Calculated properties

Compound; Space group; System; Method; Remark; Result
β-Si3N4(0001) with 6.0 NH2 and 6.0 NH per nm²; -; "surface N atom (bonded to 2 Si, and to Hf of the adsorbate; 1.5 Å below the adsorbate-free surface's top heavy atom) beside the adsorbed product of the step N-H* + HfBr4 → N-HfBr3* + HBr, coverage 0.67 per nm²"; r²SCAN on r²SCAN+rVV10 geometries; the product may have lower forms; "Bader effective charge of nitrogen in the ground state -2.11 e; q_Bader(N) with the core hole (hole charge included) -1.61 e"
Sn(NMe2)4 adsorbed on a free monolayer of MoS2, with one top S in 16 missing; -; coverage 0.72 × 10¹⁴ cm⁻², molecular state; r²SCAN+rVV10; -; "shortest nonbonded H···Mo distance between adsorbate H and surface Mo 3.31 Å; largest change in Sn-N bond length on adsorption -0.021 Å; largest change in C-N bond length on adsorption -0.012 Å"
reduced-density amorphous InGaZnO4 (ρ = 5.53 g cm⁻³); -; "In atom (bonded to 5 O; 3.81 Å from the defect) at interstitial H (charge -1; as H on metal; nearest metals Zn at 1.6 Å, Zn at 1.7 Å, Zn at 2.9 Å, Zn at 3.1 Å and In at 3.3 Å)"; r²SCAN; "such values missed their lab check, which had only other elements; a learned potential made the glass; usually not the lowest form at this charge"; "indium-115 quadrupolar coupling C_Q 271 MHz; electric field gradient asymmetry parameter 0.48"
rutile GeO2; #136; aluminum on the germanium site; HSE06; "a further charge may be stable; not checked against measurements"; "most positive thermodynamically stable charge state 0.00 e; lowest stable charge state -1 e"
borophosphosilicate glass with three B and two P to 14 Si (modelled as Si28B6P4O75); -; one triplet O2 molecule, at one cell's bottleneck, in a ring of 7 Si, 1 B, 3 P and 11 O atoms, centred 2.42 Å from the nearest atom of the undisturbed glass, closest contact O to O 2.57 Å, at the transition state; r²SCAN+rVV10; "the glass is a bond-switching model; the search can miss sites where the gas takes an electron or reacts"; "ω_harm of the guest (highest mode, fixed host) 1630 cm^-1; guest harm. vib. freq. (2nd highest, glass fixed) 240 cm^-1; ω_harm of the guest (3rd highest mode, fixed host) 210 cm^-1; rigid-host harmonic frequency ω of guest mode 4 (in descending order of frequency) 140 cm^-1; rigid-host harmonic frequency ω of guest mode 5 (in descending order of frequency) 120 cm^-1"
Ir(CH2CHCHCH2)Cp adsorbed on Ir(211); -; -; detailed balance with unit sticking on r²SCAN+rVV10//rev-vdW-DF2; the same calculation in rev-vdW-DF2 missed its lab check on binding energies; "log₁₀ of the desorption rate coefficient in s⁻¹ at 200 °C -35.6; log₁₀ of the desorption rate coefficient in s⁻¹ at 300 °C -26.1; log₁₀ of the desorption rate coefficient in s⁻¹ at 400 °C -19.5"
α-Ca; -; J ⟂ [10-1] within the (111) surface plane, single crystal, Fuchs-Sondheimer-type diffuse surfaces with p = 0; r²SCAN + a Boltzmann size-effect model; not checked against measurements; "square-wire resistivity at 295 K and 5 nm linewidth 28.6 μΩ cm; square-wire resistivity at 295 K and 10 nm linewidth 17.6 μΩ cm; square-wire resistivity at 295 K and 20 nm linewidth 11.8 μΩ cm"
MgSiO3 in the amorphous state; -; one H2 molecule, in the ring of 2 Mg, 3 Si and 5 O forming one cell's limiting constriction, whose centre lies 1.98 Å from the nearest atom of the undistorted network, shortest contact 1.96 Å for H···O; r²SCAN+rVV10; "a learned potential made the glass; bonds of the glass change"; "hopping distance for the barrier crossing 4.4 Å; largest shift in position of a glass atom from before to after the hop 1.3 Å; migration energy E_m for that individual jump from its shallower side, computed with coarser settings 0.33 eV; saddle-point energy of that single hop relative to its lower-energy endpoint (lower-precision settings) 1.00 eV"
free-standing (110) slab of polar orthorhombic (Pca21) ZrO2 with 8 cation layers; -; polar axis along c, 2 H2O adsorbed on each surface per 37 Å² cell; r²SCAN+rVV10; this method missed its lab check; "surface energy σ (mean of both faces, relative to the crystal and free H2O at 0 K) 0.20 J/m2; adsorption energy per H2O relative to the bare film (negative if favorable) -1.957 eV"
cubic (B1) Al0.75Sc0.25N with 2.08% cation-site Zn and 2.08% anion-site O substitution; -; cell and ions relaxed to zero stress, single Al35Sc12ZnN47O SQS cell; PBEsol; not checked against measurements; a-axis length 4.176 Å
gas-phase LaCl3(NH3) fragmenting into LaCl2(NH3) and atomic chlorine; -; -; CCSD(T)//ωB97X-D3(BJ); not checked against measurements; BDE at 0 K 5.53 eV
first intermediate in the aqueous cleavage of the Si-N bond of Si(NHSiH3)2F-NHSiH3 (a cluster model of silicon nitride) by H2O2 (keeping its O-O bond); -; "3 further explicit waters, etchant at 1 mol/L, associative path; at this point: adduct"; ωB97M-V/SMD//B3LYP-D4; -; "Si-N WBO (bond to leaving group) 0.67; IAO partial charge of the central Si 1.76 e; intrinsic atomic orbital (IAO) charge of the departing nitrogen -1.13 e; bond order (Wiberg) of the new Si–O linkage 0.49"
aqueous half-reaction [SnCl3(OH)3]²⁻ + 2 H⁺ + 2 e⁻ ⇌ [SnCl3(OH)]²⁻ + 2 H2O; -; -; PBE0-D3(BJ)/SMD//B3LYP-D4 with 12 explicit outer waters; "the method's mean absolute error on like measurements is 0.19 V; a species often fell apart among outer waters"; E° vs SHE 0.30 V
clean Pt(111) surface versus an a-SiO2 surface with 4.1 OH groups per nm²; -; initial uptake of (benzene)(1,3-cyclohexadiene)ruthenium with no inhibitor, at 10 Pa precursor; transition-state theory on r²SCAN+rVV10 (no better than guessing on published processes); "this method missed its lab check on sticking probabilities; first steps on ideal surfaces, not a film's selectivity; one patch of a glass that a learned potential made; the limits are for a further step that takes 1 s or no time; the slab has a lower form; this approach missed its lab check on selectivity; uptake on SiO2 may be too low"; "lower bound on log10(r_uptake on Pt(111) / r_uptake on SiO2) at 150 °C 1.6; lower bound on log10(r_uptake on Pt(111) / r_uptake on SiO2) at 250 °C 2.3; lower bound on log10(r_uptake on Pt(111) / r_uptake on SiO2) at 350 °C 2.8; upper estimate of log10 of the uptake rate on Pt(111) relative to SiO2 at 150 °C 4.2; upper estimate of log10 of the uptake rate on Pt(111) relative to SiO2 at 250 °C 7.1; upper estimate of log10 of the uptake rate on Pt(111) relative to SiO2 at 350 °C 9.0"
dried amorphous SiO2 with strained, exposed Si sites and 1.4 free OH/nm²; -; band of the O-H stretch of OH bonded to Si (2 modes per cell), simulation cell of 1.5 nm²; r²SCAN+rVV10; one small patch, and a learned potential made the glass; "average length of the stretching bonds 0.959 Å; bond-parallel Cartesian force constant k_∥ between the two bonded atoms 50.8 eV/Å²"
the gas-phase dissociation TeO(OH) → Te(OH) + O; -; -; ωB97M-V//ωB97X-D3(BJ); not checked against measurements; BDE at 0 K 3.69 eV